DFT (PBE) predicts that the (11-20) surface of wurtzite SiGe (P63mc) (5.9 Å film, hydrogen-capped) has a surface energy relative to the bulk and H2 molecules of 0.234 J/m².
MACE-MPA-0 (machine-learned potential) predicts that the (111) facet of diamond-cubic Ge (9.9-Å-thick slab passivated with hydrogen) has a surface energy relative to the bulk and H2 molecules of 0.290 J/m².